First-principles data

Calculations on an O atom (bonded to 2 Ga and 1 Zn; 2.81 Å from the defect) at interstitial H (charge -1; as H on metal; nearest metals Zn at 1.6 Å, Ga at 1.7 Å, Zn at 3.0 Å, Zn at 3.2 Å and Ga at 3.3 Å) in amorphous InGaZnO4 with DFT-r2SCAN (remark: not checked against measurements; a learned potential made the glass; usually not the lowest form at this charge; without the cell's charged background, about 0.2 eV higher per unit of positive charge; with the core hole its sign may differ) yield an O 1s binding energy shift without final-state effects, relative to the O average in the defect-free film of -0.48 eV and an initial-state ΔBE(O 1s) vs. the same atom without the defect of 0.09 eV.